{"formula": "Al5Ge", "sg": "Cmmm", "xc": "MS2", "electronic density of states near the Fermi level (within about 0.2 eV) [states/eV per atom]": 0.403}
{"formula": "orthorhombic MgCd4SeTe4", "sg": "Imm2, #44", "xc": "PBEsol", "volume per atom [Å3/atom]": 32.6}